{"formula": "AgNaO", "sg": "P4/mmm", "xc": "SevenNet-l3i5 (machine-learned potential)", "remark": "without LO-TO splitting", "highest-frequency Γ mode without LO–TO splitting [cm^-1]": 485}
{"formula": "WSeTe", "case": "ultrathin sheet, -1% biaxial strain in its plane", "xc": "r2SCAN+D3(BJ)", "remark": "without LO-TO splitting", "highest-frequency Γ mode without LO–TO splitting [cm^-1]": 287}
{"formula": "SnCd₃S₂Se₂", "sg": "P3m1", "xc": "MACE-MPA-0 (machine-learned potential)", "remark": "without LO-TO splitting", "highest-frequency Γ mode without LO–TO splitting [cm^-1]": 252}
{"formula": "vacancy-ordered double perovskite TiCs₂Cl₆", "case": "at 6 GPa", "xc": "PET-OMat-S+D3(BJ) (machine-learned potential)", "remark": "without LO-TO splitting", "highest-frequency Γ mode without LO–TO splitting [cm^-1]": 345}
{"formula": "TiRuNi2Si8", "sg": "P2/m", "xc": "PET-OMat-S (machine-learned potential)", "remark": "without LO-TO splitting", "highest-frequency Γ mode without LO–TO splitting [cm^-1]": 416}
{"formula": "HfCl₄", "sg": "P2/c", "xc": "PBE+D3(BJ)", "remark": "without LO-TO splitting", "highest-frequency Γ mode without LO–TO splitting [cm^-1]": 385}
{"formula": "AlGaAsSb", "sg": "R3m", "case": "-2% biaxial strain in the (0001) plane", "xc": "PET-OMat-S (machine-learned potential)", "remark": "without LO-TO splitting", "highest-frequency Γ mode without LO–TO splitting [cm^-1]": 350}
{"formula": "Sc₂Sb₂SeSTe₄", "sg": "Imm2", "xc": "PET-OMat-S (machine-learned potential)", "remark": "without LO-TO splitting", "highest-frequency Γ mode without LO–TO splitting [cm^-1]": 219}
{"formula": "FeMn", "sg": "P4/mmm", "case": "+2.4% uniaxial strain along [001], other dimensions held", "xc": "MEAM (force field)", "remark": "without LO-TO splitting", "highest-frequency Γ mode without LO–TO splitting [cm^-1]": 198}
{"formula": "GaInSSe", "sg": "P3̄m1", "case": "+2.4% biaxial strain in the (0001) plane", "xc": "PET-MAD-S 1.6+D3(BJ) (machine-learned potential)", "remark": "without LO-TO splitting", "highest-frequency Γ mode without LO–TO splitting [cm^-1]": 298}
{"formula": "Ge₃Si₂", "sg": "R3m", "xc": "PBEsol", "remark": "without LO-TO splitting", "highest-frequency Γ mode without LO–TO splitting [cm^-1]": 465}
{"formula": "TiSiO4", "sg": "Cmmm", "case": "on the lattice of SnSiO4", "xc": "PBEsol", "remark": "without LO-TO splitting", "highest-frequency Γ mode without LO–TO splitting [cm^-1]": 752}
{"formula": "WMoO4", "sg": "P-6m2", "xc": "PET-MAD-S 1.6+D3(BJ) (machine-learned potential)", "remark": "without LO-TO splitting", "highest-frequency Γ mode without LO–TO splitting [cm^-1]": 783}
{"formula": "Zn₃HgCd₂Se₆", "sg": "P3m1", "xc": "Stillinger-Weber (force field)", "remark": "without LO-TO splitting", "highest-frequency Γ mode without LO–TO splitting [cm^-1]": 323}
{"formula": "VCd₂ScO₆", "sg": "P4/mmm", "xc": "PET-OMat-S (machine-learned potential)", "remark": "without LO-TO splitting", "highest-frequency Γ mode without LO–TO splitting [cm^-1]": 777}
{"formula": "Zr3MoSi4", "sg": "Pm", "xc": "PET-OMat-S (machine-learned potential)", "remark": "without LO-TO splitting", "highest-frequency Γ mode without LO–TO splitting [cm^-1]": 397}
{"formula": "MoW₂N₃", "sg": "Imm2", "xc": "SevenNet-0 (machine-learned potential)", "remark": "without LO-TO splitting", "highest-frequency Γ mode without LO–TO splitting [cm^-1]": 505}
{"formula": "InSn", "sg": "C2/m", "xc": "PBEsol", "remark": "without LO-TO splitting", "highest-frequency Γ mode without LO–TO splitting [cm^-1]": 116}
{"formula": "CSi9", "sg": "R3m", "xc": "PET-OMAD-S (machine-learned potential)", "remark": "without LO-TO splitting", "highest-frequency Γ mode without LO–TO splitting [cm^-1]": 731}
{"formula": "VN", "sg": "P6₃/mmc", "case": "-3% biaxial strain in the (0001) plane, other dimensions held", "xc": "PBEsol", "remark": "without LO-TO splitting", "highest-frequency Γ mode without LO–TO splitting [cm^-1]": 693}
{"formula": "SnAl₃", "sg": "Pm3̄n", "xc": "PBE", "remark": "without LO-TO splitting", "highest-frequency Γ mode without LO–TO splitting [cm^-1]": 327}
{"formula": "Li₃PS₄", "sg": "I4̄2m", "case": "at 2.5 GPa", "xc": "PET-OMAD-S (machine-learned potential)", "remark": "without LO-TO splitting", "highest-frequency Γ mode without LO–TO splitting [cm^-1]": 543}
{"formula": "AlGaN₂", "sg": "P3m1", "xc": "PET-OMat-S (machine-learned potential)", "remark": "without LO-TO splitting", "highest-frequency Γ mode without LO–TO splitting [cm^-1]": 686}
{"formula": "InSc₂N₃", "sg": "I4/mmm", "xc": "PET-MAD-S 1.6 (machine-learned potential)", "remark": "without LO-TO splitting", "highest-frequency Γ mode without LO–TO splitting [cm^-1]": 581}
{"formula": "B2NP", "sg": "P3m1", "case": "+1% uniaxial strain along [0001]", "xc": "PET-OMat-S (machine-learned potential)", "remark": "without LO-TO splitting", "highest-frequency Γ mode without LO–TO splitting [cm^-1]": 920}
{"formula": "InY₂N₃", "sg": "P3̄m1", "case": "at 5 GPa", "xc": "PBE+D3(BJ)-ATM", "remark": "without LO-TO splitting", "highest-frequency Γ mode without LO–TO splitting [cm^-1]": 579}
{"formula": "NiAs-type AlP", "sg": "P63/mmc", "xc": "LDA", "remark": "without LO-TO splitting", "highest-frequency Γ mode without LO–TO splitting [cm^-1]": 434}
{"formula": "lonsdaleite (C)", "experiment": "C (diamond, Fd-3m): highest zone-centre phonon 1332 cm⁻¹ (single crystal, Raman)", "xc": "PBEsol", "remark": "without LO-TO splitting", "highest-frequency Γ mode without LO–TO splitting [cm^-1]": 1337}
{"formula": "rock-salt LaSe", "case": "at 6 GPa", "xc": "PBEsol", "remark": "without LO-TO splitting", "highest-frequency Γ mode without LO–TO splitting [cm^-1]": 211}
{"formula": "CuAl₂", "sg": "P3̄m1", "case": "+1% biaxial strain in the (0001) plane", "xc": "LDA", "remark": "without LO-TO splitting", "highest-frequency Γ mode without LO–TO splitting [cm^-1]": 348}
{"formula": "HfSSe", "sg": "P2₁/m", "case": "-1.6% uniaxial strain along [001]", "xc": "r2SCAN+rVV10", "remark": "without LO-TO splitting", "highest-frequency Γ mode without LO–TO splitting [cm^-1]": 318}
{"formula": "TiSiC₂", "sg": "P3m1", "xc": "PBE", "remark": "without LO-TO splitting", "highest-frequency Γ mode without LO–TO splitting [cm^-1]": 790}